Calculated properties

* clean Si(100)-p(2×2) with buckled dimers, surface Si atom (bonded to 3 Si, and to N of the adsorbate; 0.2 Å below the adsorbate-free surface's top heavy atom) beside intact adsorbed SiMe3(NHSiMe3), surface coverage 0.85 nm⁻²: r2SCAN+rVV10 (remark: at best metastable, as a reacted form is lower) min. Si-Si bond distance 2.38 Å, length of the longest silicon–silicon bond 2.41 Å, length of the Si-N bond to the adsorbed species 1.98 Å